The (112) surface of TiWFe4Al2 (P4/mmm) (no spin) was studied in r2SCAN meta-GGA, where its γ_surf equals 3.23 J/m^2.
The (10-11) surface of trigonal Ge₇S₃ (P-3) was studied in r2SCAN meta-GGA, where its γ_surf equals 0.62 J/m^2.
Within r2SCAN meta-GGA, the (100) surface of Ta2ReOs4GeB2 (P4/mbm) is found to have a γ_surf of 2.99 J/m^2.
The (0001) surface of ZrB (R-3m) was studied in r2SCAN+rVV10, where its γ_surf equals 1.97 J/m^2.
The (011) surface of triclinic RhNi₇As₇Se₈S (P1) was studied in r2SCAN meta-GGA, where its γ_surf equals 0.50 J/m^2.
Within r2SCAN meta-GGA, the (112) surface of tetragonal Pt₅ScGe (P4/mmm) is found to have a γ_surf of 1.75 J/m^2.
The (0001) surface of Hf3In2C2 (R-3m) was studied in r2SCAN meta-GGA, where its γ_surf equals 0.59 J/m^2.
The (100) surface of monoclinic Pd₃Fe₅ (C2/m) was studied in r2SCAN meta-GGA, where its γ_surf equals 1.91 J/m^2.
The (01-12) surface of Bi8Se (P-3m1) was studied in r2SCAN+D4, where its γ_surf equals 0.36 J/m^2.
Within r2SCAN+rVV10, the (011) surface of monoclinic SnZrCs₂Te₄ (P2/c) is found to have a γ_surf of 0.31 J/m^2.
The (201) surface of FeGa (P4/mmm) was studied in r2SCAN meta-GGA, where its γ_surf equals 1.39 J/m^2.
Within r2SCAN meta-GGA, the (1-11) surface of triclinic TlBa₆Sr₆O₂₆ (P-1) (remark: perhaps lowered by a distortion) is found to have a γ_surf of 0.60 J/m^2.
The (100) surface of monoclinic IrRuTe₄ (P2₁/c) was studied in r2SCAN+rVV10, where its γ_surf equals 0.92 J/m^2.
The (20-21) surface of hexagonal TiP (P6₃/mmc) was studied in r2SCAN meta-GGA, where its γ_surf equals 1.51 J/m^2.
The (101) surface of tetragonal Zn₃As₂S₂ (I4₁/amd) was studied in r2SCAN+rVV10, where its γ_surf equals 0.57 J/m^2.
The (110) surface of K3MoF6 (Ia-3) was studied in r2SCAN meta-GGA, where its γ_surf equals 0.40 J/m^2.